Task: estimate the MACE-MPA-0 (machine-learned potential) result for a neutral Cd-on-Te antisite (site 1 of 6) in CdHg2Zn3Te6 (space group Pm) (24-atom cell, from the pure elements).
Answer: E_form 1.70 eV

Q: What does PET-MAD-S 1.6 (machine-learned potential) give for a neutral Mo-on-Se antisite (site 1 of 4) in TaMoS2Se2 (space group P3m1) (36-atom cell, from the pure elements) (remark: doubtful: it includes the strain energy of another functional's geometry)?
A: The E_form is 4.43 eV.